| crystal | space group | case | theory | remark | density of states within about 0.2 eV of the Fermi level [states/eV per atom] |
|---|---|---|---|---|---|
| tetragonal SnCuAg | I4/mmm | (100) facet, 6.2 Å film | DFT-r2SCAN | doubtful: the cells may differ in a second way, such as a distortion that only some of them made, so their differences needn't come from the stated change | 0.386 |
| orthorhombic Ni2CoSi6 | Immm | (100) facet, 7.6 Å film | DFT (LDA) | doubtful | 0.242 |
| α′-InAg3 | - | (111) facet, 14.7 Å film | DFT-PBE | doubtful | 0.448 |
| monoclinic WTaTe4 | Cm | - | DFT-r2SCAN | - | 0.451 |
| rhombohedral WSiC2 | R3m | (11-20) facet, 9.3 Å film | PBE+rVV10L | - | 0.402 |
| hexagonal Ti2ZrC | P63/mmc | (11-20) facet, 7.6 Å film | PW91 | - | 0.938 |
| tetragonal PdPtSi | I-4m2 | (100) facet, 8.2 Å film | DFT-PBE | doubtful | 0.428 |
| tetragonal IrLaP | I41md | (110) facet, 7.3 Å film | DFT-PBEsol | - | 0.491 |
| rhombohedral GaInSe3 | R3c | - | DFT-r2SCAN | doubtful | 0.019 |
| monoclinic TaLaSr2As4 | C2/m | (100) facet, 14.3 Å film | DFT-r2SCAN | doubtful | 0.246 |
| orthorhombic W2Ta | Fmmm | (001) facet, 6.8 Å film | optB86b-vdW | - | 0.944 |
| 1T-rhodium ditelluride | P-3m1 | (11-20) facet, 9.8 Å film | DFT-PBEsol | - | 0.612 |